| Compound | Symmetry | Theory | First-neighbor distance r(Ag–Te) [Å] | First-neighbor distance r(La–Te) [Å] | First-neighbor distance r(Sr–Te) [Å] |
|---|---|---|---|---|---|
| Sr2LaAgTe4 | P2/m | r2SCAN+rVV10 | 3.15 | 3.21 | 3.28 |